Pt7Cu (Fm-3m), Ir substituting for Pt (next to 12 Pt), 1 in 28 | LDA (VWN) | electronic density of states near the Fermi level (within about 0.4 eV): 1.126 states/eV per atom
HfZr3Ni6 (#8) | HSE06 | electronic density of states near the Fermi level (within about 0.4 eV): 0.702 states/eV per atom | excess enthalpy over a mechanical mixture of Cmce Zr2Ni3 and Cmce Hf2Ni3: -1.096 meV/atom
Ta2Pd9Zn (#123), tungsten-on-tantalum substitution, 1/8 substitution | r²SCAN | electronic density of states near the Fermi level (within about 0.4 eV): 0.502 states/eV per atom
AgSn2 (#139), neutral tin-on-silver antisite defect, 27-atom supercell | r²SCAN | electronic density of states near the Fermi level (within about 0.4 eV): 0.389 states/eV per atom
Ba2SrGe6 (Immm), Ta substituting for Sr, 1 in 4 | r2SCAN+SOC | electronic density of states near the Fermi level (within about 0.4 eV): 0.254 states/eV per atom
Zr3TiWSi3 (P-6c2), neutral Zr interstitial, 32-atom cell | LDA | electronic density of states near the Fermi level (within about 0.4 eV): 0.590 states/eV per atom
Zr2CuGe4 (#63) | OFR2 | electronic density of states near the Fermi level (within about 0.4 eV): 0.301 states/eV per atom
BaAlGe (#194), neutral germanium vacancy, 48-atom supercell | HSE03 | electronic density of states near the Fermi level (within about 0.4 eV): 0.471 states/eV per atom
Zr2TiVN4 (#160) | r²SCAN | electronic density of states near the Fermi level (within about 0.4 eV): 0.503 states/eV per atom
Sr2RuGa6 (P-3), Sn substituting for Ga, 1 in 18 | HSE06 | electronic density of states near the Fermi level (within about 0.4 eV): 0.320 states/eV per atom
CaPt2GaSi (#67) | r2SCAN+rVV10 | electronic density of states near the Fermi level (within about 0.4 eV): 0.501 states/eV per atom
Mn3Fe5 (#166) | PBEsol (remark: not the ground state; doubtful) | electronic density of states near the Fermi level (within about 0.4 eV): 1.582 states/eV per atom